Relaxed structures from a DFT study of atomic H adsorbed on Rh(211) precovered with 5.6 CO per nm²

They can include metastable forms and reference structures, such as a clean host or a free molecule. Learned potentials proposed many of the starting structures, and made any amorphous part.

A slab (C6HO6Rh72), relaxed in rev-vdW-DF2 with the first 36 atoms held:
85
Lattice="10.4379 0 0 -2.0876 10.227 0 0 0 25" pbc="T T F"
Rh 9.394 0.852 6
Rh 7.307 2.557 6
Rh 5.219 4.261 6
Rh 3.131 5.966 6
Rh 1.044 7.67 6
Rh -1.044 9.375 6
Rh 3.479 0 6.778
Rh 1.392 1.704 6.778
Rh -0.696 3.409 6.778
Rh 7.654 5.114 6.778
Rh 5.567 6.818 6.778
Rh 3.479 8.523 6.778
Rh 5.915 0.852 7.556
Rh 3.827 2.557 7.556
Rh 1.74 4.261 7.556
Rh -0.348 5.966 7.556
Rh 8.002 7.67 7.556
Rh 5.915 9.375 7.556
Rh 0 0 8.334
Rh 8.35 1.704 8.334
Rh 6.263 3.409 8.334
Rh 4.175 5.114 8.334
Rh 2.088 6.818 8.334
Rh 0 8.523 8.334
Rh 2.436 0.852 9.112
Rh 0.348 2.557 9.112
Rh 8.698 4.261 9.112
Rh 6.611 5.966 9.112
Rh 4.523 7.67 9.112
Rh 2.436 9.375 9.112
Rh 6.959 0 9.89
Rh 4.871 1.704 9.89
Rh 2.783 3.409 9.89
Rh 0.696 5.114 9.89
Rh -1.392 6.818 9.89
Rh 6.959 8.523 9.89
Rh 9.38 0.836 10.645
Rh 7.293 2.54 10.648
Rh 3.118 5.949 10.647
Rh 1.03 7.654 10.645
Rh -1.054 9.362 10.641
Rh 5.205 4.244 10.651
Rh 1.381 1.689 11.412
Rh 9.726 3.396 11.41
Rh 7.642 5.098 11.417
Rh 5.554 6.803 11.417
Rh 3.47 8.505 11.41
Rh 1.379 10.213 11.412
Rh 5.916 0.855 12.191
Rh 3.827 2.556 12.209
Rh 1.742 4.263 12.191
Rh -0.342 5.971 12.209
Rh 8.007 7.676 12.186
Rh 5.919 9.382 12.209
Rh 10.436 0.006 13
Rh 8.361 1.704 13.008
Rh 6.275 3.389 13.029
Rh 4.154 5.121 13.028
Rh 2.085 6.828 13.008
Rh 0.006 8.521 13
Rh 2.398 0.806 13.699
Rh 0.33 2.538 13.693
Rh 8.686 4.224 13.702
Rh 6.619 5.975 13.719
Rh 4.489 7.651 13.702
Rh 2.42 9.354 13.693
H 5.481 4.582 14.191
Rh 6.94 0 14.549
Rh 4.85 1.653 14.546
Rh 2.737 3.379 14.545
Rh 0.7 5.096 14.55
Rh 9.038 6.824 14.542
Rh 6.966 8.515 14.541
C 8.517 8.302 15.839
C 6.373 1.431 15.874
C 2.219 4.829 15.872
C 3.583 2.258 16.011
C -0.502 5.78 16.03
C 5.755 9.175 16.027
O -1.508 8.81 16.805
O 6.754 1.923 16.862
O 2.628 5.302 16.857
O 3.4 2.034 17.143
O -0.653 5.606 17.176
O 5.608 8.985 17.171

A slab (C6HO6Rh72), relaxed in rev-vdW-DF2 with the first 36 atoms held:
85
Lattice="10.4379 0 0 -2.0876 10.227 0 0 0 25" pbc="T T F"
Rh 9.394 0.852 6
Rh 7.307 2.557 6
Rh 5.219 4.261 6
Rh 3.131 5.966 6
Rh 1.044 7.67 6
Rh -1.044 9.375 6
Rh 3.479 0 6.778
Rh 1.392 1.704 6.778
Rh -0.696 3.409 6.778
Rh 7.654 5.114 6.778
Rh 5.567 6.818 6.778
Rh 3.479 8.523 6.778
Rh 5.915 0.852 7.556
Rh 3.827 2.557 7.556
Rh 1.74 4.261 7.556
Rh -0.348 5.966 7.556
Rh 8.002 7.67 7.556
Rh 5.915 9.375 7.556
Rh 0 0 8.334
Rh 8.35 1.704 8.334
Rh 6.263 3.409 8.334
Rh 4.175 5.114 8.334
Rh 2.088 6.818 8.334
Rh 0 8.523 8.334
Rh 2.436 0.852 9.112
Rh 0.348 2.557 9.112
Rh 8.698 4.261 9.112
Rh 6.611 5.966 9.112
Rh 4.523 7.67 9.112
Rh 2.436 9.375 9.112
Rh 6.959 0 9.89
Rh 4.871 1.704 9.89
Rh 2.783 3.409 9.89
Rh 0.696 5.114 9.89
Rh -1.392 6.818 9.89
Rh 6.959 8.523 9.89
Rh 9.385 0.84 10.641
Rh 7.293 2.539 10.644
Rh 1.029 7.653 10.644
Rh -1.053 9.362 10.642
Rh 5.206 4.247 10.654
Rh 3.122 5.952 10.659
Rh 1.379 1.69 11.409
Rh 9.729 3.392 11.41
Rh 7.635 5.097 11.407
Rh 5.553 6.805 11.423
Rh 3.468 8.499 11.409
Rh 1.38 10.208 11.41
Rh 5.917 0.85 12.187
Rh 3.833 2.561 12.203
Rh 1.751 4.268 12.202
Rh -0.349 5.972 12.195
Rh 7.999 7.675 12.19
Rh 5.923 9.378 12.209
Rh -0.001 0.003 12.999
Rh 8.353 1.704 13.003
Rh 6.284 3.393 12.997
Rh 2.057 6.83 13.002
Rh 0.008 8.532 13.009
Rh 4.16 5.079 13.102
Rh 2.401 0.812 13.691
Rh 0.327 2.532 13.698
Rh 8.676 4.237 13.694
Rh 2.429 9.363 13.697
Rh 6.636 5.94 13.761
Rh 4.481 7.66 13.765
Rh 6.949 0.016 14.545
Rh 2.733 3.308 14.508
Rh 0.643 5.082 14.49
Rh 7.002 8.55 14.542
Rh 4.872 1.7 14.554
Rh -1.357 6.846 14.561
C 4.844 5.925 14.859
H 1.807 4.353 15.578
C 6.457 1.535 15.808
C 8.591 8.409 15.782
O 4.701 5.72 16.02
C -0.067 6.134 16.026
C 5.849 9.287 16.039
C 3.769 2.584 16.059
O 6.905 2.075 16.741
O -1.394 8.979 16.695
O 3.768 2.573 17.225
O 0.08 6.298 17.172
O 5.753 9.164 17.196

A slab (C6HO6Rh72), relaxed in rev-vdW-DF2 with the first 36 atoms held:
85
Lattice="10.4379 0 0 -2.0876 10.227 0 0 0 25" pbc="T T F"
Rh 9.394 0.852 6
Rh 7.307 2.557 6
Rh 5.219 4.261 6
Rh 3.131 5.966 6
Rh 1.044 7.67 6
Rh -1.044 9.375 6
Rh 3.479 0 6.778
Rh 1.392 1.704 6.778
Rh -0.696 3.409 6.778
Rh 7.654 5.114 6.778
Rh 5.567 6.818 6.778
Rh 3.479 8.523 6.778
Rh 5.915 0.852 7.556
Rh 3.827 2.557 7.556
Rh 1.74 4.261 7.556
Rh -0.348 5.966 7.556
Rh 8.002 7.67 7.556
Rh 5.915 9.375 7.556
Rh 0 0 8.334
Rh 8.35 1.704 8.334
Rh 6.263 3.409 8.334
Rh 4.175 5.114 8.334
Rh 2.088 6.818 8.334
Rh 0 8.523 8.334
Rh 2.436 0.852 9.112
Rh 0.348 2.557 9.112
Rh 8.698 4.261 9.112
Rh 6.611 5.966 9.112
Rh 4.523 7.67 9.112
Rh 2.436 9.375 9.112
Rh 6.959 0 9.89
Rh 4.871 1.704 9.89
Rh 2.783 3.409 9.89
Rh 0.696 5.114 9.89
Rh -1.392 6.818 9.89
Rh 6.959 8.523 9.89
Rh 7.293 2.54 10.646
Rh 5.206 4.245 10.644
Rh 3.122 5.953 10.64
Rh 1.03 7.654 10.644
Rh -1.058 9.358 10.646
Rh 9.379 0.834 10.656
Rh 1.375 1.691 11.416
Rh 9.732 3.39 11.417
Rh 7.642 5.101 11.41
Rh 5.557 6.802 11.411
Rh 3.466 8.509 11.411
Rh 1.381 10.213 11.41
Rh 5.923 0.857 12.21
Rh 3.829 2.559 12.187
Rh 1.748 4.272 12.205
Rh -0.347 5.967 12.186
Rh 8.005 7.679 12.21
Rh 5.912 9.371 12.196
Rh 8.317 1.717 13.035
Rh 6.271 3.414 13.004
Rh 4.173 5.117 13.001
Rh 2.093 6.817 13
Rh 0.004 8.531 13.002
Rh -2.069 10.197 13.034
Rh 2.436 0.834 13.697
Rh 0.347 2.556 13.72
Rh 8.68 4.259 13.698
Rh 6.579 5.927 13.698
Rh 4.499 7.639 13.691
Rh 2.403 9.335 13.698
H 9.665 1.184 14.182
Rh 4.851 1.704 14.536
Rh 2.797 3.399 14.543
Rh 0.684 5.126 14.542
Rh -1.389 6.801 14.536
Rh 6.91 8.484 14.563
Rh 4.843 10.17 14.561
C 0.164 6.61 15.834
C 4.342 3.164 15.851
C 5.636 0.545 16
C 1.591 4.083 16.024
C 7.781 7.363 16.011
C 6.248 9.789 15.976
O 4.751 3.652 16.828
O 0.572 7.125 16.798
O 6.56 10.171 17.033
O 5.408 0.305 17.122
O 7.608 7.11 17.139
O 1.45 3.911 17.171

A slab (C6HO6Rh72), relaxed in rev-vdW-DF2 with the first 36 atoms held:
85
Lattice="10.4379 0 0 -2.0876 10.227 0 0 0 25" pbc="T T F"
Rh 9.394 0.852 6
Rh 7.307 2.557 6
Rh 5.219 4.261 6
Rh 3.131 5.966 6
Rh 1.044 7.67 6
Rh -1.044 9.375 6
Rh 3.479 0 6.778
Rh 1.392 1.704 6.778
Rh -0.696 3.409 6.778
Rh 7.654 5.114 6.778
Rh 5.567 6.818 6.778
Rh 3.479 8.523 6.778
Rh 5.915 0.852 7.556
Rh 3.827 2.557 7.556
Rh 1.74 4.261 7.556
Rh -0.348 5.966 7.556
Rh 8.002 7.67 7.556
Rh 5.915 9.375 7.556
Rh 0 0 8.334
Rh 8.35 1.704 8.334
Rh 6.263 3.409 8.334
Rh 4.175 5.114 8.334
Rh 2.088 6.818 8.334
Rh 0 8.523 8.334
Rh 2.436 0.852 9.112
Rh 0.348 2.557 9.112
Rh 8.698 4.261 9.112
Rh 6.611 5.966 9.112
Rh 4.523 7.67 9.112
Rh 2.436 9.375 9.112
Rh 6.959 0 9.89
Rh 4.871 1.704 9.89
Rh 2.783 3.409 9.89
Rh 0.696 5.114 9.89
Rh -1.392 6.818 9.89
Rh 6.959 8.523 9.89
Rh 9.385 0.841 10.643
Rh 7.295 2.541 10.643
Rh 1.031 7.655 10.648
Rh -1.053 9.364 10.639
Rh 5.207 4.248 10.656
Rh 3.122 5.951 10.655
Rh 1.383 1.687 11.406
Rh 9.725 3.395 11.414
Rh 7.64 5.095 11.411
Rh 5.551 6.805 11.42
Rh 3.468 8.503 11.406
Rh 1.381 10.211 11.412
Rh 5.918 0.853 12.188
Rh 3.829 2.563 12.212
Rh 1.758 4.257 12.19
Rh -0.341 5.974 12.194
Rh 7.996 7.682 12.176
Rh 5.921 9.377 12.209
Rh -0.001 0.009 13.003
Rh 8.356 1.707 13.002
Rh 6.28 3.395 12.99
Rh 2.061 6.827 13
Rh 0.002 8.525 13.009
Rh 4.157 5.08 13.106
Rh 2.402 0.809 13.697
Rh 0.331 2.515 13.686
Rh 8.675 4.24 13.736
Rh 2.426 9.354 13.697
Rh 6.621 5.95 13.757
Rh 4.482 7.669 13.766
Rh 6.954 0.023 14.548
Rh 4.866 1.684 14.534
Rh 0.695 5.032 14.475
Rh 9.007 6.83 14.475
Rh 2.713 3.336 14.595
Rh 7.006 8.564 14.559
C 4.847 5.928 14.856
H -0.951 5.212 15.225
C 6.44 1.54 15.808
C 8.563 8.266 15.831
C 3.652 2.285 16.047
O 4.711 5.725 16.019
C 1.789 4.493 16.051
C 5.885 9.336 16.052
O 6.861 2.083 16.751
O -1.404 8.705 16.805
O 3.537 2.059 17.187
O 1.877 4.697 17.195
O 5.804 9.249 17.213

A slab (C6HO6Rh72), relaxed in rev-vdW-DF2 with the first 36 atoms held:
85
Lattice="10.4379 0 0 -2.0876 10.227 0 0 0 25" pbc="T T F"
Rh 9.394 0.852 6
Rh 7.307 2.557 6
Rh 5.219 4.261 6
Rh 3.131 5.966 6
Rh 1.044 7.67 6
Rh -1.044 9.375 6
Rh 3.479 0 6.778
Rh 1.392 1.704 6.778
Rh -0.696 3.409 6.778
Rh 7.654 5.114 6.778
Rh 5.567 6.818 6.778
Rh 3.479 8.523 6.778
Rh 5.915 0.852 7.556
Rh 3.827 2.557 7.556
Rh 1.74 4.261 7.556
Rh -0.348 5.966 7.556
Rh 8.002 7.67 7.556
Rh 5.915 9.375 7.556
Rh 0 0 8.334
Rh 8.35 1.704 8.334
Rh 6.263 3.409 8.334
Rh 4.175 5.114 8.334
Rh 2.088 6.818 8.334
Rh 0 8.523 8.334
Rh 2.436 0.852 9.112
Rh 0.348 2.557 9.112
Rh 8.698 4.261 9.112
Rh 6.611 5.966 9.112
Rh 4.523 7.67 9.112
Rh 2.436 9.375 9.112
Rh 6.959 0 9.89
Rh 4.871 1.704 9.89
Rh 2.783 3.409 9.89
Rh 0.696 5.114 9.89
Rh -1.392 6.818 9.89
Rh 6.959 8.523 9.89
Rh 9.382 0.836 10.645
Rh 3.119 5.95 10.646
Rh 1.034 7.659 10.64
Rh -1.053 9.362 10.641
Rh 7.292 2.543 10.656
Rh 5.207 4.245 10.661
Rh 1.375 1.69 11.413
Rh 9.728 3.391 11.407
Rh 7.642 5.096 11.418
Rh 5.553 6.799 11.408
Rh 3.47 8.508 11.409
Rh 1.378 10.213 11.409
Rh 5.912 0.867 12.2
Rh 3.832 2.56 12.207
Rh 1.746 4.266 12.204
Rh -0.35 5.973 12.188
Rh 8.014 7.669 12.193
Rh 5.92 9.382 12.192
Rh 8.361 1.684 13
Rh 4.146 5.124 13.001
Rh 2.094 6.821 12.997
Rh 0.009 8.529 13.006
Rh -2.084 10.222 13.012
Rh 6.241 3.385 13.116
Rh 2.414 0.815 13.692
Rh 0.312 2.519 13.699
Rh 4.516 7.655 13.702
Rh 2.409 9.339 13.693
Rh 8.712 4.242 13.751
Rh 6.58 5.975 13.763
Rh 0.681 5.122 14.517
Rh 6.961 8.499 14.485
Rh 4.815 10.2 14.483
Rh 4.816 1.642 14.598
Rh 2.756 3.347 14.558
Rh -1.33 6.896 14.572
C 6.953 4.249 14.861
H 6.08 9.604 15.533
C 0.249 6.613 15.825
C 1.367 3.87 15.951
O 6.826 4.054 16.026
C 8.278 8.166 15.963
C 6.035 0.801 16.068
C 3.98 2.803 16.065
O 0.734 7.087 16.775
O 1.06 3.572 17.039
O 8.485 8.51 17.058
O 6.088 0.805 17.233
O 4.135 3.033 17.196
